Calculated properties

1. Pb2O3 (Cmcm), +2% uniaxial strain along [100]: PET-MAD-S 1.6 (machine-learned potential) strain energy Es 3.505 meV per atom, uniaxial tensile stress (negative in compression) 3.631 GPa
2. TaNbCN (P3m1), -1.2% biaxial strain in the (0001) plane: PET-MAD-S 1.6 (machine-learned potential) strain energy Es 5.885 meV per atom, average in-plane stress (tensile positive) -7.494 GPa
3. TiO2 (Fd-3m), -1.5% biaxial strain in the (001) plane: PBE strain energy Es 2.277 meV per atom, average in-plane stress (tensile positive) -0.919 GPa
4. CdInAlO4 (R3m), +1.5% biaxial strain in the (0001) plane: PBEsol strain energy Es 3.438 meV per atom, average in-plane stress (tensile positive) 3.126 GPa
5. TaCo3 (R-3m), +4.5% uniaxial strain along [0001], other dimensions held: MACE-MPA-0 (machine-learned potential) strain energy Es 26.53 meV per atom, uniaxial tensile stress (negative in compression) 14.58 GPa
6. ordered GeSe0.5Te0.5 (Cm), +1.5% uniaxial strain along [010], other dimensions held: r²SCAN strain energy Es 1.556 meV per atom, uniaxial tensile stress (negative in compression) 1.365 GPa
7. hcp Ru, +2.25% shear strain between [0001] and [1-100]: MACE-MPA-0 (machine-learned potential) strain energy Es 4.119 meV per atom, τ 4.213 GPa
8. SiP2O7 (P6_3/m), +3% biaxial strain in the (0001) plane, other dimensions held: SevenNet-0 (machine-learned potential) strain energy Es 9.731 meV per atom, average in-plane stress (tensile positive) 4.208 GPa
9. ordered BeI1.25Br0.75 (P1), -1% biaxial strain in the (001) plane: PET-MAD-S 1.6+D3(BJ) (machine-learned potential) strain energy Es 0.396 meV per atom, average in-plane stress (tensile positive) -0.200 GPa
10. Ga4Te3S (P3m1), -3% biaxial strain in the (0001) plane: PET-OMat-S+D3(BJ) (machine-learned potential) strain energy Es 15.42 meV per atom, average in-plane stress (tensile positive) -3.127 GPa
11. Bi2Te3 (R-3m), -1.6% biaxial strain in the (0001) plane: r2SCAN+D3(BJ)-ATM+SOC strain energy Es 3.557 meV per atom, average in-plane stress (tensile positive) -1.035 GPa
12. Lu2FeCoC2 (Pmmm), -1.2% biaxial strain in the (100) plane: PET-OMat-S (machine-learned potential) strain energy Es 4.319 meV per atom, average in-plane stress (tensile positive) -4.170 GPa
13. Sn2GeSiO8 (Cmmm), +1.5% biaxial strain in the (001) plane: rigid-ion Morse (force field) strain energy Es 6.694 meV per atom, average in-plane stress (tensile positive) 6.763 GPa
14. trigonal Te (P3_221), +1.6% uniaxial strain along [1-100], other dimensions held: PBEsol strain energy Es 1.192 meV per atom, uniaxial tensile stress (negative in compression) 0.761 GPa
15. Hf2ZrTi2N5 (R-3m), +1.5% uniaxial strain along [0001]: MACE-MPA-0 (machine-learned potential) strain energy Es 2.316 meV per atom, uniaxial tensile stress (negative in compression) 4.522 GPa
16. Fe2RuPd2Ni3 (Pmm2), +0.75% biaxial strain in the (010) plane: PET-OMat-S (machine-learned potential) strain energy Es 1.113 meV per atom, average in-plane stress (tensile positive) 1.867 GPa
17. Fe3C (Pnma), +1.5% biaxial strain in the (100) plane, other dimensions held: MACE-MPA-0 (machine-learned potential) strain energy Es 5.978 meV per atom, average in-plane stress (tensile positive) 6.673 GPa
18. NaMnO2 (P-1), -0.5% uniaxial strain along [001]: PBE+U (remark: doubtful: it includes the strain energy of another functional's geometry) strain energy Es 0.525 meV per atom
19. LaYAl2O6 (I-42m), -0.8% uniaxial strain along [100]: SevenNet-0+D3(BJ) (machine-learned potential) strain energy Es 0.547 meV per atom, uniaxial tensile stress (negative in compression) -2.105 GPa
20. InGa2Al3N6 (Cm), +0.5% uniaxial strain along [001]: PET-OMAD-S (machine-learned potential) strain energy Es 0.256 meV per atom, uniaxial tensile stress (negative in compression) 1.457 GPa
21. CsCl-type CuZr, +1.6% uniaxial strain along [110], other dimensions held: MACE-MPA-0 (machine-learned potential) strain energy Es 2.232 meV per atom, uniaxial tensile stress (negative in compression) 2.519 GPa
22. NbWV2O8 (Cmm2), -2.4% biaxial strain in the (100) plane: SevenNet-0 (machine-learned potential) (remark: doubtful: it relaxed to a cell whose proportions differ from the given one's by over 8%) strain energy Es 18.92 meV per atom, average in-plane stress (tensile positive) -11.55 GPa
23. SnSi2Ge3 (I-4m2), +1.2% shear strain between [100] and [001]: PBE strain energy Es 0.586 meV per atom, τ 0.640 GPa
24. Li2CuTeS3I (Cm), +2% biaxial strain in the (010) plane, other dimensions held: PET-OMat-S (machine-learned potential) strain energy Es 3.502 meV per atom, average in-plane stress (tensile positive) 1.093 GPa
25. ordered Sb2Se1.5Te1.5 (P-1), +2% biaxial strain in the (001) plane: PET-OMat-S+D3(BJ) (machine-learned potential) strain energy Es 3.341 meV per atom, average in-plane stress (tensile positive) 0.869 GPa
26. Ni6MoSi6 (P6/mmm), +2.4% biaxial strain in the (0001) plane: r²SCAN strain energy Es 15.64 meV per atom, average in-plane stress (tensile positive) 8.685 GPa
27. RuV2NbO8 (Cm), +1.5% uniaxial strain along [001]: PET-OMat-S (machine-learned potential) strain energy Es 1.635 meV per atom, uniaxial tensile stress (negative in compression) 2.621 GPa
28. Ru3Ir5 (Amm2), +2.4% biaxial strain in the (001) plane, other dimensions held: r²SCAN strain energy Es 40.25 meV per atom, average in-plane stress (tensile positive) 18.20 GPa
29. Au5Sn (R32), -0.75% biaxial strain in the (0001) plane: PET-OMat-S (machine-learned potential) strain energy Es 0.587 meV per atom, average in-plane stress (tensile positive) -0.690 GPa
30. Ag9InSnBi (P3m1), +2% biaxial strain in the (0001) plane, other dimensions held: PET-MAD-S 1.6 (machine-learned potential) strain energy Es 7.151 meV per atom, average in-plane stress (tensile positive) 2.801 GPa
31. ordered PbS0.2Te0.8 (I4/mmm), -1% biaxial strain in the (001) plane: PBEsol strain energy Es 2.741 meV per atom, average in-plane stress (tensile positive) -1.382 GPa
32. Sc4AlGaN6 (C2/m), +1.6% biaxial strain in the (001) plane: PET-OMat-S (machine-learned potential) strain energy Es 7.832 meV per atom, average in-plane stress (tensile positive) 7.083 GPa